compound & case & functional & remark & E_4 + E_2 − E$_N$ (adsorbed clusters, N the total number of atoms) [eV] \\
\hline
a 6-atom W cluster on bare α-MoO3(010) & lowest form found, unreacted with the surface & r²SCAN+rVV10 & this method missed its lab check; may include a change of the surface itself; an atom lies within the surface; includes a change of depth between the clusters; a larger cell may hold a lower, longer shape; rests on an intact structure that is metastable against reacting with the surface & -1.59 \\
6-atom Mn cluster on the bare GaAs(110) surface & lowest-energy structure found, unreacted with the surface & HSE06+D3(BJ)//r²SCAN+rVV10 & the same calculation in r2SCAN+rVV10 missed its lab check; includes a change of depth between the clusters; a larger cell may hold a lower, longer shape; rests on an intact structure that is metastable against reacting with the surface; its magnetic state differs between methods; the flat form isn't level & 0.69 \\
6-atom Co nanocluster on a bare rutile TiO$_2$(110) support & lowest-energy structure found, unreacted with the surface & HSE06+D3(BJ)//r²SCAN+rVV10 & the same calculation in r2SCAN+rVV10 missed its lab check; includes a change of depth between the clusters; another search's cluster is lower in this method; the program warned about an electronic state; depends on the slab's thickness & 1.37 \\